First-principles data

compound  case  method  Ag–O(carboxyl) Wiberg bond index  Ag–hydroxido Wiberg BO
Ag(C<sub>3</sub>H<sub>2</sub>O<sub>4</sub>)(OH)²⁻ (aq)  linear, singlet, ligand bound by 1 carboxyl O; ligand, in any protonation state: malonate  ωB97M-V/SMD//B3LYP-D4 with no outer waters  0.23  0.31